Q: What does r2SCAN give for intermetallic TaVFe₄ (F4̄3m, cubic)?
A: The bare Drude plasma energy is 3.13 eV, the energy of the lowest plasmon mode is 9.69 eV, the plasmonic quality factor −ε1/ε2 at 633 nm is 0.14, the solar absorptance αs (opaque) is 39 %, the visible light transmission (VLT) through a 10 nm film is 16 % and the avg. Im ε_inter for λ from 800 to 2500 nm is 47.

Task: estimate the r2SCAN result for lanthanum platinum tin silicide (La₂Pt₃SnSi₄) (P4̄m2, tetragonal).
Answer: bare Drude plasma energy 4.05 eV, lowest bare plasma energy over all polarisations 2.52 eV, energy of the lowest plasmon mode 15.88 eV, solar absorptance αs (opaque) 45 %, visible light transmission (VLT) through a 10 nm film 25 % and energy width ΔE of the hyperbolic window 0.00 eV

Q: What does r2SCAN give for magnesium cobalt germanide (Mg₂CoGe) (P6₃/mmc, hexagonal)?
A: The bare Drude plasma energy is 4.21 eV, the lowest bare plasma energy over all polarisations is 0.82 eV, the energy of the lowest plasmon mode is 15.69 eV, the solar absorptance αs (opaque) is 46 %, the visible light transmission (VLT) through a 10 nm film is 31 % and the energy width ΔE of the hyperbolic window is 0.22 eV.

Task: estimate the r2SCAN result for Y2ScHfAs4 (P2/m).
Answer: bare Drude plasma energy 4.02 eV, lowest bare plasma energy over all polarisations 3.97 eV, energy of the lowest plasmon mode 17.34 eV, solar absorptance αs (opaque) 60 %, visible light transmission (VLT) through a 10 nm film 36 % and energy width ΔE of the hyperbolic window 0.00 eV